According to ωB97M-V/C-PCM//B3LYP-D4, HF2⁻-induced splitting of Ge(OH)3-OGe(OH)3 (GeO2 model cluster) at its Ge–O bond under aqueous conditions (with 6 extra explicit water molecules and 1 M etchant, via an associative route) (remark: this method missed its lab check; in ωB97M-V/SMD it lies below a neighboring minimum, so is no barrier from that side; the vibrations don't confirm a saddle) has a Gibbs free energy of TS3 (Ge-O bond cleavage) relative to the separated reactants at 25 °C of 4.7 kJ/mol.